SiH3SiH2SiH2 adsorbate on a tetragonal WSi2(112) slab with Si termination and a pre-existing Br adlayer of 6.4 atoms nm⁻², A = 1.24 nm²
functional: rev-vdW-DF2
remark: the surface itself rearranges; the layer rearranges into a lower form than its reference
net QTAIM charge on the adsorbate: -0.20 e
ΔΦ_ads: -0.43 eV
ω_max of the adsorbate (harmonic): 2184 cm-1

CH3 adsorbed on silicon-terminated PtSi(011) (lattice axes b < a < c) with a precoverage of 17.7 Pt per nm², A = 1.58 nm²
functional: rev-vdW-DF2
net QTAIM charge on the adsorbate: -0.03 e
ΔΦ_ads: -0.16 eV
ω_max of the adsorbate (harmonic): 3034 cm-1